Within PBEsol ΔSCF on r2SCAN+rVV10 geometries, a surface Mg atom (bonded to 5 O; 1.1 Å below the adsorbate-free surface's top heavy atom; one of 2 alike) beside intact adsorbed SiCl4 on hydroxylated MgO(111) substrate with 13.1 × 10¹⁴ bridging OH groups/cm² (coverage 1.09 per nm²) (remark: its lab check passed, but had no case like this; a bond of the surface opens) is found to have a core-level Mg 2p3/2 binding-energy shift (relative to the substrate's own line) of 0.30 eV.
Within r2SCAN ΔSCF on r2SCAN+rVV10 geometries, a Mg atom (in C16H36MgN4; bonded to 2 N, and to 2 O of the surface) of reacted bis(N,N'-diisopropylacetamidinato)magnesium (turned into C16H36MgN4 (with H2 from the slab, on O)) on (101) surface of α-cristobalite SiO$_2$ with a single-silanol density of 4.9 nm⁻² (coverage 0.61 per nm²) (remark: not checked against measurements; other products may be lower) is found to have a core-level Mg 2p3/2 binding-energy shift (relative to Mg bonded to 4 N in gaseous Mg(iPr-amd)2) of 0.88 eV, an initial-state part of the Mg 2p3/2 shift (relative to Mg bonded to 4 N in gaseous Mg(iPr-amd)2) of 1.34 eV and a final-state (screening) part of the Mg 2p3/2 shift (relative to Mg bonded to 4 N in gaseous Mg(iPr-amd)2) of -0.46 eV.
Within HSE06 ΔSCF on r2SCAN+rVV10 geometries, a Mg atom (bonded to 5 O of the surface) of the adsorbed product of the step O-H* + O-Mg(C5H5)* → (O)2Mg* + CpH (earlier: MgCp2 binds at O-H and loses Cp as CpH) on a-InGaZnO$_4$ (6.9 OH/nm²) (coverage 0.86 per nm²) (remark: not checked against measurements; one small patch, and a learned potential made the glass; the surface is metastable, as it has a lower form; the product may have lower forms) is found to have a core-level Mg 2p3/2 binding-energy shift (relative to Mg bonded to 10 C in gaseous MgCp2) of -1.33 eV.
A Mg atom (bonded to 10 C) of gaseous bis(ethylcyclopentadienyl)magnesium (Mg(EtCp)2) (isolated molecule) was studied in PBEsol ΔSCF on r2SCAN+rVV10 geometries (remark: its lab check passed, but lacked some of these elements), where its core-level Mg 2p3/2 binding-energy shift (relative to Mg bonded to 10 C in gaseous MgCp2) equals -0.31 eV.
Within PBEsol ΔSCF on r2SCAN+rVV10 geometries, a Mg atom (in C5H5Mg; bonded to 5 C, and to 3 Cu of the surface) of reacted MgCp2 (split into C5H5Mg (on Cu) and C5H5 (on Cu)) on pristine copper (111) substrate (coverage 1.14 per nm²) (remark: not checked against measurements; other products may be lower) is found to have a core-level Mg 2p3/2 binding-energy shift (relative to Mg bonded to 10 C in gaseous MgCp2, after adding the adsorbate-free surface's work function) of -1.75 eV.